Computed values

r2SCAN+rVV10 predicts that La3P (space group Pnma, orthorhombic) has an average interband ε₂ between 800 and 2500 nm of 50.

DFT-r2SCAN gives Sr3MgRu2O9 (space group P21/c) a ΔE_f of -2.34 eV atom⁻¹.

r2SCAN+rVV10 predicts that Bi2TlCl7 (space group P-1, triclinic) has a hull distance of 0.0 meV per atom, an atomization energy per atom of 2.91 eV atom⁻¹, a crystal density of 5.07 g cm⁻³ and a formation enthalpy with spin-orbit coupling of -1.143 eV atom⁻¹.

r2SCAN+rVV10 predicts that C12H32CuF2N4O4 (space group P-1) has a m_h* at 8° from [011] of 16 m0.

r2SCAN + spin-orbit coupling predicts that GeTeBr (space group C2/m, monoclinic) has a spin-splitting energy ΔE (VB) of 0.00 meV, a coefficient α of the SOC-induced valence-band spin splitting of 0.00 eV Å, a conduction-band spin splitting Δ_c of 0.00 meV and a conduction-band spin-splitting constant α of 0.00 eV Å.

r2SCAN+rVV10 predicts that In2Se3 (space group C2/m) has an average Bader charge of In of 1.23 e and an average Bader charge of Se of -0.82 e.

DFT-r2SCAN predicts that ScIr2Al2 (space group P4/mbm) has an unscreened Drude plasma energy of 4.90 eV, a lowest unscreened intraband plasma energy over electric-field directions of 4.79 eV, a lowest-energy plasmon of 19.65 eV, a plasmonic figure of merit −ε′/ε″ at 633 nm of 0.23, a total solar absorptance of an opaque surface of 41 % and a daylight transmittance of a 10 nm film of 30 %.

DFT-r2SCAN gives ZrTiIr2Sb2 (space group Pm) a hydrostatic pressure coefficient of the energy gap of 5.3 meV/GPa, a calculated volume deformation potential of the band gap a_V of -0.88 eV, a calculated a_V (lowest direct gap) of -0.87 eV and a bulk modulus (K) of 166 GPa.

r2SCAN + spin-orbit coupling predicts that BaPbF6 (barium hexafluoroplumbate) (space group R-3m, rhombohedral) has a r2SCAN band gap with spin-orbit coupling of 3.89 eV.

DFT-r2SCAN predicts that SnGaInY (space group Pmmm, orthorhombic) has an Im ε_inter at ħω = 0.5 eV of 99, an Im ε_inter at ħω = 0.75 eV of 60, an Im ε_inter at ħω = 1 eV of 43, an Im ε_inter at ħω = 1.25 eV of 34, an Im ε_inter at ħω = 1.5 eV of 34 and an Im ε_inter at ħω = 2 eV of 28.

DFT-r2SCAN gives VSbO4 (space group I41md) a per-atom electron population of the occupied V(3d) states of 3.1, a centroid of the occupied V 3d PDOS (E_VBM = 0) of -2.53 eV, a per-atom electron population of the occupied Sb(5s) states of 0.7, a centroid of the occupied Sb 5s PDOS (E_VBM = 0) of -10.46 eV, a per-atom electron population of the occupied Sb(5p) states of 1.0 and a centroid of the occupied Sb 5p PDOS (E_VBM = 0) of -7.30 eV.

DFT-r2SCAN predicts that AuV4SiC2 (space group P-6m2, hexagonal) has a ΔE_f of -0.50 eV atom⁻¹.

DFT-r2SCAN gives Hf6Ru5Rh (space group Immm) an ω_p of 3.96 eV, a √⟨v_F²⟩ of 5.44 ×10⁵ m/s, a ρλ of 18.5 ×10⁻¹⁶ Ω m², a lowest Drude plasma frequency of 3.79 eV, a highest plasma frequency ω_p in any direction of 4.18 eV and a ρλ product along the best axis of 16.3 ×10⁻¹⁶ Ω m².

DFT-r2SCAN predicts that Sc2TmLi3Se6 (space group C2/m, monoclinic) has a shortest Sc–Se distance of 2.72 angstrom, a shortest Li–Se distance of 2.74 angstrom and a shortest Tm–Se distance of 2.79 angstrom.

r2SCAN shifted to the HSE06 gap gives Re2LiRbO8 (space group C2/m, monoclinic) a photon energy at which the direct absorption coefficient reaches 1 μm⁻¹ of 5.75 eV, a calculated onset energy in excess of the band gap E_g of 0.01 eV, a photon energy at which the direct absorption coefficient reaches 10 μm⁻¹ of 5.81 eV, a linear absorption coefficient (direct transitions, 589 nm) of 0.00 per μm and an ideal solar conversion efficiency of a 0.5 micron thick PV cell without phonon-assisted absorption of 0.0 %.

DFT-r2SCAN gives AmLi3O4 (space group I4/mmm, tetragonal) a hull distance of 0.0 meV per atom, an atomization energy per atom of 4.67 eV atom⁻¹, a crystal density of 6.72 g cm⁻³ and a formation enthalpy with spin-orbit coupling of -2.444 eV atom⁻¹.

DFT-r2SCAN gives Mn4NbP2 (space group P4_2/mnm, tetragonal) a density of states at the Fermi level of 0.56 per eV per atom.

r2SCAN shifted to the HSE06 gap gives Mo2ZnCuO8 (space group P1, triclinic) a refractive index (589 nm, 32° from c) of 1.94, a n(589 nm) at 37° from the b axis of 1.97 and an index of refraction at 589 nm along a principal axis tilted 41° from a of 1.98.

r2SCAN+rVV10 predicts that Na4OAt2 (space group I4/mmm, tetragonal) has a hull distance of 0.0 meV per atom, a crystal density of 4.93 g cm⁻³ and a formation enthalpy with spin-orbit coupling of -1.274 eV atom⁻¹.

DFT-r2SCAN gives AlGa2Ru3 (space group Cmmm, orthorhombic) a Bader volume averaged over Ru sites of 17.9 Å3, a Bader volume averaged over Ga sites of 10.8 Å3 and a Bader volume averaged over Al sites of 5.0 Å3.

DFT-r2SCAN gives GaCu5Y6 (space group Cmmm, orthorhombic) a density of states at the Fermi level of 0.52 per eV per atom.

DFT-r2SCAN gives TiSc5As6 (space group C2/m, monoclinic) a DOS-weighted average of E − E_F over occupied As 4p states of -3.10 eV.

DFT-r2SCAN gives AuAgS2 (space group P2_1/c, monoclinic) a m_e* of 0.48 m0.

DFT-r2SCAN predicts that OsAmBa2O6 (space group Fm-3m, cubic) has a 450 nm reflectance of 13 %, a 550 nm reflectance of 14 %, a 633 nm reflectance of 11 % and a 650 nm reflectance of 12 %.